{"compound": "Ca at the Cu(111)/Ru(0001) coincidence interface", "system": "one solute atom per 0.72 nm², matched at 13:12 surface cells, rotated by 16.1°, Ru strained by -2.7% and -2.7%", "method": "GGA-PBEsol", "remark": "not checked against measurements; an idealized interface, with no sites tried inside the Ru", "E_seg at the most favorable segregation site, relative to a substitutional site in bulk Cu (negative if bound) [eV]": -0.49}
{"compound": "Ta at the Σ19 (331)[1-10] symmetric tilt grain boundary in fcc Cu", "system": "one solute atom per 1.11 nm²", "method": "GGA-PBEsol", "remark": "the same calculation in r2SCAN missed its lab check", "E_seg at the most favorable segregation site, relative to a substitutional site in bulk Cu (negative if bound) [eV]": -0.53}
{"compound": "Ga at the Cu/β-Si₃N₄ coincidence phase boundary, (111) plane of Cu against (0001) plane of β-Si₃N₄", "system": "one solute atom per 0.50 nm², matched at 9:1 surface cells, rotated by 0°, Si3N4 strained by -0.3% and -0.3%", "method": "RPBE", "remark": "not checked against measurements; an idealized interface, with no sites tried inside the Si3N4", "E_seg at the most favorable segregation site, relative to a substitutional site in bulk Cu (negative if bound) [eV]": -0.17}
{"compound": "Mg at the coincidence interface of Cu(111) with N-terminated wurtzite AlN(000-1)", "system": "one solute atom per 0.72 nm², matched at 13:9 surface cells, rotated by 13.9°, AlN strained by -2.2% and -2.2%", "method": "GGA-PBEsol", "remark": "not checked against measurements; an idealized interface, with no sites tried inside the AlN; the cell's two interfaces act on each other across the thin layer", "E_seg at the most favorable segregation site, relative to a substitutional site in bulk Cu (negative if bound) [eV]": -1.88}